Simulation summary

[GGA-PBEsol] intermetallic Rh3Au in Cmmm, orthorhombic: density of states within about 0.2 eV of the Fermi level = 1.646 states/eV per atom, mean Fermi velocity = 3.174 10⁵ m/s
[LDA+SOC] SnPt2SSe5 in P3m1, +2% biaxial strain in the (0001) plane: density of states within about 0.2 eV of the Fermi level = 0.168 states/eV per atom
[HSE] intermetallic CoPtCuAl3 in Pmm2, orthorhombic: density of states within about 0.2 eV of the Fermi level = 0.256 states/eV per atom, spin polarisation near the Fermi level = -4.69 %, largest spin moment on one atom = 2.062 μB
[PET-OMat-S (machine-learned potential)] Sr2NiReO6 (strontium nickel rhenium oxide) in Fm-3m, cubic: longitudinal speed of sound in a polycrystal = 5.636 km/s, transverse speed of sound in a polycrystal = 2.942 km/s, elastic Debye temperature = 420.9 K
[SevenNet-0 (machine-learned potential)] Cd3Hg2Se3Te2 in R3m, rhombohedral, under 4 GPa pressure: volume = 24.5 Å³/atom
[r²SCAN] corundum-type V2O3 in R-3c, rhombohedral, +1% (11-20) biaxial strain, out-of-plane dimension fixed: reflectance at 589 nm = 12.12 %, refractive index at 589 nm = 1.805, extinction coefficient at 589 nm = 0.589, refractive index at 193 nm = 2.684, extinction coefficient at 193 nm = 1.247
[PET-OMat-S+D3(BJ) (machine-learned potential)] Sn4SiS4Se6 in P3m1, trigonal: volume = 23.6 Å³/atom
[MACE-MPA-0+D3(BJ) (machine-learned potential)] InAlO3 (indium aluminum oxide) in R3c, rhombohedral, biaxially strained by -2% in the (10-10) plane: volume = 10.1 Å³/atom